First-principles data

Q: What does GGA-PBEsol give for Ca₄LaB₃O₁₀ (No. 8) (P = 2.5 GPa)?
A: The average electronic part of the relative permittivity is 3.311 and the isotropically averaged refractive index n(λ → ∞) is 1.819.

Q: What does GGA-PBEsol give for davemaoite (CaSiO₃) (No. 221)?
A: The average electronic part of the relative permittivity is 3.844, the isotropically averaged refractive index n(λ → ∞) is 1.961 and the optical anisotropy Δn (n_e − n_o) is 0.000.
Experimentally, CaSiO3 (phase not stated) has a refractive index of 1.62. Experimentally, CaSiO3 (wollastonite, P-1) has a size of the birefringence of 0.014 (single crystal, at 589 nm).